DFT results

- monoclinic Cu2CdSiSe3S (001) (Cm), terminated by half a plane of Cu over 2 Se, from the bulk band edges: DFT (r2SCAN) ionisation energy 4.78 eV
- monoclinic Bi2P4O13 (20-1) (C2/c), terminated by O over O and 2 O, from the bulk band edges: hybrid DFT (HSE06) ionisation energy 9.51 eV
- tetragonal AgCuCdGeSe4 (103) (I-4), terminated by Se over Ge, from the bulk band edges: hybrid DFT (HSE06) ionisation energy 5.71 eV
- ScNbCo2Bi2 (Pmn21), (001) surface, ending in Co over NbBi, from the bulk band edges: hybrid DFT (HSE06) ionisation energy 3.89 eV
- MnSnF4 (P-1), (1-11) surface, ending in F over F and F, from the bulk band edges: hybrid DFT (HSE06) ionisation energy 7.09 eV
- tetragonal magnesium beryllium tin arsenide MgBeSn2As4 (001) (I-4), terminated by half a plane of As over BeSn, from the bulk band edges: r2SCAN+rVV10 ionisation energy 5.35 eV
- Ca2Nb2O7 (Cmc21), (110) surface, ending in O over Nb and O, from the bulk band edges: hybrid DFT (HSE06) ionisation energy 7.35 eV
- meyerhofferite (CaB3O3(OH)5·H2O), (212) slab, terminated by H over OH (out of BO3H3), CaOH2 (out of CaBO3H2), half a plane of O, H, half a plane of O, BO2 (out of CaBO3H2), BO, BO3H3, 2 H, BO2H2 (out of BO3H3), BO, CaBO3H2, 2 O and H, from the bulk band edges: hybrid DFT (HSE06) ionisation energy 7.06 eV
- rhombohedral CaLaPS (10-17) (R3m), terminated by half a plane of S over La, from the bulk band edges: r2SCAN+rVV10 ionisation energy 4.49 eV
- Mg3Te2Se (Cc), (010) surface, ending in MgTeSe over Mg, from the bulk band edges: r2SCAN+rVV10 ionisation energy 6.16 eV
- monoclinic strontium calcium antimonide Sr2Ca3Sb4 (100) (P2_1/c), terminated by Sb over Sr, from the bulk band edges: hybrid DFT (HSE06) ionisation energy 4.72 eV
- monoclinic As2Se3 (P21/c), (010) surface, ending in Se over Se and As, from the bulk band edges: r2SCAN+rVV10 ionisation energy 5.46 eV
- monoclinic zinc nickel oxide ZnNi4O5 (31-2) (C2/m), terminated by ZnNi4O5 over ZnNi4O5, from the bulk band edges: r2SCAN+U ionisation energy 5.11 eV
- monoclinic barium titanium oxide BaTi2O5 (001) (C2/m), terminated by half a plane of Ba over O, from the bulk band edges: hybrid DFT (HSE06) ionisation energy 5.13 eV
- Cd2SnSiAs4 (I-4), (110) surface, ending in CdSiAs2 over As, from the bulk band edges: r2SCAN+rVV10 ionisation energy 5.26 eV
- orthorhombic ordered Ga0.5Al0.5N (010) (Pmc2_1), terminated by GaN over AlN, from the bulk band edges: hybrid DFT (HSE06) ionisation energy 6.66 eV